{"formula": "hexagonal C2 Ge1 S1 Zr4", "sg": "P6̄m2", "xc": "DFT (PBEsol)", "V/N [Å³ per atom]": 15.6}
{"formula": "monoclinic Br4 I4 La1 Sc3", "sg": "Cm", "xc": "rVV10", "enthalpy of formation [eV per atom]": -1.66}
{"formula": "rhombohedral Ge3 S2 Se2 Sn1", "sg": "R3m", "case": "(112̄0) face, 5.9 Å film", "xc": "DFT-LDA", "ionization potential [eV]": 4.76}
{"formula": "TaTe5", "sg": "Cmcm", "case": "sheet, 1 layer", "xc": "optB88-vdW", "remark": "doubtful: it includes the strain energy of another functional's geometry", "enthalpy of formation [eV per atom]": 0.01}
{"formula": "monoclinic Au1 Ba1 Sc1 Te3", "sg": "P2₁/m", "xc": "hybrid DFT (HSE06)", "calculated smallest valence-to-conduction band gap at the same k-point [eV]": 0.854}
{"formula": "trigonal Pt1 Sn6 Sr2", "sg": "P3̄m1", "case": "(0001) face, 12.0 Å film", "xc": "DFT (r2SCAN)", "E_surf [J m-2]": 0.68}
{"formula": "orthorhombic Al2 Au2 Zn1", "sg": "Pmmn", "case": "(100) face, 10.7 Å film", "xc": "hybrid DFT (HSE06)", "remark": "doubtful: it includes the strain energy of another functional's geometry", "E_surf [J m-2]": 1.09}
{"formula": "monoclinic S1 Se1 Zr1", "sg": "Pm", "case": "Ta substitutional on Zr (Ta_Zr) (next to 4 S and 2 Se), 1 in 8", "xc": "MACE-MPA-0+D3(BJ) (machine-learned potential)", "substitution energy [eV]": 1.63}
{"formula": "Ir1 Nb1", "case": "(101) surface slab, about 9 Å thick, with Ta for the outermost Nb", "xc": "DFT (PBEsol)", "density of states within about 0.2 eV of the Fermi energy [states/eV per atom]": 0.860}
{"formula": "orthorhombic Co5 Mn1 Ni4", "sg": "Pmmm", "xc": "hybrid DFT (HSE06)", "density of states within about 0.4 eV of the Fermi energy [states/eV per atom]": 0.374, "spin polarisation in the vicinity of the Fermi level [%]": -45.74, "largest single-site spin moment (m_max) [Bohr magnetons]": 4.032}
{"formula": "orthorhombic Ag2 Au1", "sg": "Immm", "case": "(100) face, 7.1 Å film", "xc": "r²SCAN+SOC", "workfunction [eV]": 4.43}
{"formula": "orthorhombic Br1 Co1 Te1", "sg": "Pmmn", "case": "neutral Te on the Co site (Te_Co), 24-atom cell", "xc": "rVV10", "average outward displacement of the defect's nearest neighbors [Å]": 0.302, "largest host-atom relaxation distance [Å]": 0.662}
{"formula": "L12 MnPt3", "sg": "Pm-3m", "case": "Fe substituting for Mn, 1 in 8", "xc": "DFT-LDA", "remark": "doubtful", "density of states within about 0.4 eV of the Fermi energy [states/eV per atom]": 0.881}
{"formula": "rhombohedral Br6 Li2 Rb1 Sb1", "sg": "R3̄", "case": "(101̄0) face, 7.9 Å film", "xc": "DFT (PBEsol)", "mean nearest-neighbour distance [Å]": 2.589, "film thickness measured between the outermost atomic centers [Å]": 8.727, "shortest interatomic distance [Å]": 2.369}
{"formula": "orthorhombic Cu2 Se4 Si1 Zn1", "sg": "Pmn2₁", "case": "In substitutional on Si (In_Si), 1 in 4", "xc": "hybrid DFT (HSE06)", "substitution energy [eV]": 0.52}
{"formula": "tetragonal Ag1 La1 Ni1 Si2", "sg": "P4/nmm", "case": "(100) face, 4.2 Å film", "xc": "DFT (PBEsol)", "workfunction [eV]": 3.16}